Calculated properties

| Compound | Space group | Case | Functional | Result |
|---|---|---|---|---|
| orthorhombic Ir₃NiSi₈ | Pmmm, No. 47 | - | MACE-MPA-0 (machine-learned potential) | shear modulus (Hill average) 34.90 GPa; Young's modulus (Hill average) 98.29 GPa |
| hexagonal Hf₃N₈Zr₅ | P-6m2, No. 187 | ordered P-6m2 structure with 38% unlike-atom pairs | MACE-MPA-0 (machine-learned potential) | shear modulus (Hill average) 147.1 GPa; Young's modulus (Hill average) 367.5 GPa; energy relative to the P3m1 order -2.210 meV/atom; Poisson's ratio (Hill average) 0.249; longitudinal speed of sound in a polycrystal 6.801 km/s; transverse speed of sound in a polycrystal 3.932 km/s |
| cubic rubidium niobate | Pm-3m, No. 221 | - | PBEsol | shear modulus (Hill average) 123.4 GPa; Young's modulus (Hill average) 303.7 GPa; elastic constant C11 397.0 GPa; elastic constant C12 83.55 GPa; elastic constant C44 105.1 GPa |
| trigonal GeSi₃ | P3m1, No. 156 | - | GFN1-xTB (tight binding) | shear modulus (Hill average) 41.11 GPa; Young's modulus (Hill average) 105.5 GPa; elastic constant C11 143.3 GPa; elastic constant C12 55.19 GPa; elastic constant C13 42.31 GPa; elastic constant C33 162.2 GPa |